Relaxed structures from a DFT study of As on Si's site next to B on C's site in SiC (P63mc); 4H polytype, on the quasi-cubic site of C and the quasi-cubic site of Si

They can include metastable forms, forms that only their symmetry keeps from distorting, and reference structures, such as a clean host or a free molecule. Many lattices were held, and may come from another functional. Learned potentials proposed many of the starting structures, and made any amorphous part.

A supercell with the defect (1 As, 1 B, 79 C and 79 Si atoms, charge +1, net moment 1 μB), relaxed in HSE06:
160
Lattice="-6.1558 10.6622 0 7.6948 -2.6655 -10.0772 -12.3116 -5.3311 0" pbc="T T T"
Si -0.029 -5.341 -10.074
Si -3.078 0 -10.076
Si -4.64 2.65 -10.073
Si 0.026 5.326 -10.074
C -6.155 -5.324 -8.19
C -3.092 -5.328 -8.19
C -7.695 -2.668 -8.189
C -4.616 -2.661 -8.189
C -1.539 -2.663 -8.188
C 1.534 -2.673 -8.192
C 4.637 -2.648 -8.187
C -9.22 0.001 -8.189
C -6.158 -0.008 -8.19
C -3.077 0.006 -8.186
C -0.004 -0.002 -8.192
C 3.079 -0.002 -8.19
C -4.639 2.642 -8.188
C -10.768 2.67 -8.188
C -7.7 2.664 -8.189
C -1.542 2.666 -8.191
C 1.542 2.667 -8.188
C -6.2 5.329 -8.189
B -3.104 5.304 -8.169
C 0.04 5.338 -8.185
Si -4.621 -6.216 -7.559
Si -3.082 -3.553 -7.561
Si -0.011 -3.562 -7.552
Si -6.154 -3.549 -7.56
Si -7.69 -0.893 -7.559
Si -4.617 -0.886 -7.56
Si -1.544 -0.888 -7.556
Si 4.627 -0.87 -7.554
Si -9.233 1.776 -7.557
Si -6.171 1.763 -7.557
Si -3.088 1.783 -7.552
Si 3.082 1.777 -7.558
Si -7.722 4.44 -7.557
Si 1.568 4.444 -7.552
Si 1.545 -0.876 -7.548
Si 0.015 1.779 -7.548
Si -4.694 4.412 -7.523
Si -1.45 4.442 -7.504
Si 0.017 7.115 -7.549
Si -3.046 7.187 -7.501
C -7.697 -6.22 -5.664
C -9.238 -3.558 -5.666
C -6.158 -3.554 -5.665
C -3.08 -3.554 -5.665
C -10.769 -0.889 -5.66
C -7.696 -0.891 -5.665
C -4.618 -0.886 -5.665
C -1.541 -0.888 -5.664
C 1.537 -0.89 -5.661
C -12.31 1.777 -5.656
C -9.236 1.776 -5.662
C -6.162 1.775 -5.664
C -3.081 1.785 -5.66
C 0 1.777 -5.661
C -10.776 4.442 -5.664
C -7.702 4.441 -5.663
C -6.156 7.104 -5.661
C -4.639 4.434 -5.633
C -1.52 4.441 -5.634
C -3.074 7.123 -5.636
Si -4.618 -2.664 -5.05
Si -6.158 -5.331 -5.047
Si -10.771 -2.665 -5.037
Si -7.699 -2.667 -5.049
Si -1.539 -2.666 -5.047
Si -12.298 0.005 -5.021
Si -9.23 0.001 -5.038
Si -6.158 0.002 -5.047
Si -3.08 0.006 -5.047
Si -0.004 -0.001 -5.037
Si 3.077 0 -5.037
Si -13.84 2.671 -5.023
Si -10.769 2.668 -5.037
Si -7.698 2.665 -5.04
Si -4.626 2.661 -5.029
Si -1.54 2.661 -5.027
Si -9.235 5.33 -5.047
Si -6.168 5.329 -5.026
Si -3.085 5.325 -5.037
Si -4.626 7.998 -5.027
C -7.703 -2.669 -3.16
C -4.617 -2.665 -3.151
C -6.157 0.004 -3.158
C -3.076 0.006 -3.158
C -12.318 5.327 -3.159
C -9.23 5.329 -3.157
C -7.689 7.996 -3.158
C -9.235 -5.332 -3.15
C -10.774 -2.666 -3.15
C -12.306 0.003 -3.139
C -9.233 0.001 -3.149
C 0 0 -3.15
C -13.848 2.666 -3.141
C -10.771 2.667 -3.148
C -7.695 2.666 -3.149
C -4.619 2.662 -3.142
C -1.539 2.665 -3.144
C -6.161 5.332 -3.14
C -3.078 5.33 -3.149
C -4.618 7.997 -3.144
Si -6.17 -1.772 -2.563
Si -3.065 -1.769 -2.56
Si -10.774 6.207 -2.562
Si -10.772 -4.441 -2.52
Si -7.697 -4.443 -2.526
Si -12.31 -1.775 -2.517
Si -9.237 -1.775 -2.525
Si -13.849 0.888 -2.517
Si -10.769 0.892 -2.515
Si -7.696 0.89 -2.525
Si -4.616 0.888 -2.524
Si -1.536 0.89 -2.521
Si -15.388 3.555 -2.518
Si -12.309 3.553 -2.52
Si -9.232 3.553 -2.524
Si -6.156 3.554 -2.518
Si -3.078 3.553 -2.518
Si -7.695 6.222 -2.522
Si -4.617 6.219 -2.517
Si -6.153 8.887 -2.521
C -6.196 -1.759 -0.665
C -10.776 6.177 -0.665
C -9.195 8.906 -0.662
C -10.772 -4.441 -0.625
C -12.311 -1.775 -0.624
C -9.238 -1.774 -0.628
C -13.85 0.888 -0.623
C -10.769 0.892 -0.62
C -7.695 0.889 -0.626
C -4.614 0.885 -0.624
C -1.534 0.89 -0.624
C -15.387 3.555 -0.624
C -12.309 3.552 -0.624
C -9.232 3.555 -0.625
C -6.155 3.554 -0.622
C -3.077 3.553 -0.623
C -13.852 6.22 -0.627
C -7.694 6.223 -0.623
C -4.615 6.22 -0.622
C -6.15 8.888 -0.625
Si -12.308 -5.329 0
Si -13.849 -2.661 -0.002
Si -10.779 -2.666 -0.002
Si -12.311 0.001 -0.002
Si -9.236 0 0
Si -6.158 0.018 -0.005
Si -3.07 0.021 0.001
Si -16.923 2.664 -0.001
Si -13.853 2.661 -0.001
Si -7.692 2.666 -0.006
Si -4.616 2.668 -0.003
Si -15.395 5.328 -0.001
Si -9.217 5.321 -0.002
Si -6.151 5.33 -0.002
Si -3.077 5.33 -0.001
As -10.774 7.997 -0.031
